PBEsol on HSE06 geometries predicts that a germanium substitutional on phosphorus in InP (charge 0, spin 1/2, about C1 symmetry, nucleus: In with 3 P at 2.54 to 2.57 Å and 1 Ge at 2.70 Å, 2.7 Å from the atom with the most spin) (remark: sensitive to the k-mesh; the isotropic part lacks core polarization) has a Fermi contact hyperfine parameter a of ¹¹⁵In of 91.1 MHz and a ¹¹⁵In dipolar hyperfine coupling T (A∥ = A_iso + 2T) of 39.9 MHz.
DFT (LDA) predicts that a bilayer of BiTeCl (Cl-Bi-Te from the bottom) on BiTeCl (Te-Bi-Cl from the bottom) sliding from AbC AcB to AbC BaC stacking (stacking notation starts at the bottom, capitals mark anions) (remark: not checked against measurements) has a 2D elastic tensor component C11 of one layer of 32.0 N/m and a 2D elastic tensor component C12 of one layer of 8.3 N/m.
DFT (r2SCAN) gives interfacial Al in the Ru(0001)/Ti(0001) coincidence cell (one impurity atom per 1.01 nm², near-coincidence match of 16:13 surface cells, in-plane rotation 13.9°, misfit accommodated by straining the titanium 2.2% and 2.2%) (remark: not checked against measurements; an idealized interface, with no sites tried inside the Ti) a lowest segregation energy, referenced to a substitutional site in bulk Ru (negative values favour segregation) of -0.35 eV.
DFT (r2SCAN) predicts that a titanium substitutional on zinc in ZnSe (spin magnetic moments of 1 and 2 μB in charge states +1 and 0, respectively) (remark: such barriers missed their lab check, and real ones can be far lower) has a classical electron capture barrier at charge +1 from the configuration coordinate diagram of 0.21 eV, a Marcus electron-capture barrier, q = +1 of 0.21 eV, a height of the crossing point above the initial-state minimum in the configuration coordinate diagram, hole capture at q = 0 of 0.79 eV and a Marcus hole-capture barrier, q = 0 of 0.71 eV.
r²SCAN+rVV10 gives the reaction In-O + NH3 → In-NH2 + H-O of one molecule with one In-O bond in a-InGaZnO4 (at one 2.27 Å bond picked for a low product, with the attacked In bonded to 5 O, and the leaving O to 1 Ga, 2 Zn and 1 In at angles of 90°, 95° and 118° to the bond) (remark: a learned potential made the glass; other bonds change too; includes a lasting rearrangement of the glass) a ΔZPE of the pre-reaction complex (vs. free molecule + bare glass) of 0.13 eV.
ωB97M-V//ωB97X-D3(BJ) gives gaseous Ru(CO)4(py) (name: tetracarbonyl(pyridine)ruthenium) a weight of C-centered 2p orbitals in the fragmented anion's excess-electron orbital of 43 %, a weight of O-centered 2p orbitals in the fragmented anion's excess-electron orbital of 19 %, a weight of Ru-centered 4d orbitals in the fragmented anion's excess-electron orbital of 19 %, a weight of C-centered 2s orbitals in the fragmented anion's excess-electron orbital of 9 %, a fraction of the fragmented anion's excess-electron orbital lying outside the occupied free-atom shells of 8 % and a square root of the mean-square radius of the fragmented anion's excess-electron orbital of 2.1 angstrom.
hybrid DFT (HSE06) predicts that a chlorine–germanium defect pair (Cl_O–Ge_Al) in sapphire (Al2O3) (charge +1, spin 1/2, about C1 symmetry, nucleus: Al with 5 O at 1.77 to 2.02 Å and 1 Cl at 2.12 Å, 4.07 Å from the atom with the most spin) (remark: this charge is never the stable one; the isotropic part lacks core polarization) has a smallest-magnitude principal value of the ²⁷Al hyperfine tensor of 4.70 MHz, an aluminum-27 A-tensor principal value ranked second by magnitude of 4.92 MHz and a largest-magnitude principal value of the ²⁷Al hyperfine tensor of 6.58 MHz.
DFT (r2SCAN) gives a bromine interstitial defect in Pd (Fm-3m) (p(HBr) = p(H2) = 1 bar, assuming no compound formation) (remark: not checked against measurements; run without spin, though r2SCAN would give the crystal moments; the small cell strains the interstitial, raising its energy) a base-10 logarithm of the solid solubility of bromine at 100 °C in atoms per matrix atom of -66.4, a base-10 logarithm of the solid solubility of bromine at 400 °C in atoms per matrix atom of -39.2 and a base-10 logarithm of the solid solubility of bromine at 800 °C in atoms per matrix atom of -26.6.
r²SCAN+rVV10 gives the reaction N(surface) + 3/2 F2(g) → 3 F(surface) + 1/2 N2(g) on initially bare cubic TaN(100) with 5.2 N per nm² removed and 3 F put in place of each (cell area 0.77 nm²) (remark: not checked against measurements; a rebuilt layer, which a real surface needn't reach; r2SCAN+rVV10's magnetism here may be an artefact; the slab may be too thin; the starting surface has a lower form) a ΔEr averaged over coverage from 0 to this value of -11.51 eV.
HSE06 on r²SCAN+rVV10 geometries predicts that yttrium and phosphorus co-doped HfO2, antipolar orthorhombic phase (Pbca), at 3.12% and 3.12% of cation sites, respectively (stress-free, Hf30YPO64 SQS supercell, one configuration) (remark: not checked against measurements) has an energy referenced to the polar Pca21 structure of 2.5 meV per formula unit.
r²SCAN+rVV10//rev-vdW-DF2 predicts that SiF3(ads) on Ir(100) (remark: the same calculation in rev-vdW-DF2 missed its lab check) has a formation energy w.r.t. HF(g) + SiH4(g) + H2(g) of -5.71 eV.
rev-vdW-DF2 predicts that Ti(C6H6) on Si/Ti-terminated Ti5Si3(0001) (remark: the program warned about an electronic state) has a Δφ on adsorption at 1.44 nm² per adsorbate of -0.54 eV and a highest harmonic vibrational frequency of the adsorbate of 3090 1/cm.